{"compound": "the aqueous cleavage of the Si-H bond of SiH(OH)2-H by HF", "system": "3 further explicit waters, etchant at 1 mol/L, associative path", "method": "r²SCAN-D4/SMD//B3LYP-D4", "remark": "this method missed its lab check", "Gibbs energy barrier at 25 °C (largest rise from the reactants or any minimum reached first) [kJ/mol]": 45.9, "log10 of the Eyring rate per bond in s⁻¹ (25 °C, 1 mol/L of etchant)": 4.8}
{"compound": "cleavage of the Si-N bond in Si(NH2)2(OH)-N(SiH3)2 (Si3N4 cluster model) by aqueous F⁻ in the presence of NH4⁺", "system": "extra explicit H2O: 3, etchant: 1 mol/L, preassociated, mechanism: associative", "method": "PBE0-D3(BJ)/SMD//B3LYP-D4", "remark": "this method missed its lab check; probably overstates the barrier, as another protonated group would leave first; ωB97M-V's Si-N barriers are far below those from measured etch rates", "Gibbs energy barrier at 25 °C (largest rise from the reactants or any minimum reached first) [kJ/mol]": 68.0, "log10 of the Eyring rate per bond in s⁻¹ (25 °C, 1 mol/L of preassociated etchant)": 0.9}